Computed values

## bare Co(0001) slab, tetrakis(dimethylamido)hafnium adsorbed on a full inhibitor layer of acetic acid (bound by AcOH → C2H3O2* + ½ H2; 6.8 per nm²), less one molecule per cell,, 1.47 nm² cell, gas at 10 Pa
transition-state theory on optB88-vdW//r2SCAN+rVV10 results
remark: not checked against measurements; the inhibitors move aside, over an unknown barrier; with estimated vibrations
base-10 logarithm of the equilibrium fractional coverage of the intact adsorbate at 250 °C, without reactions: -6.5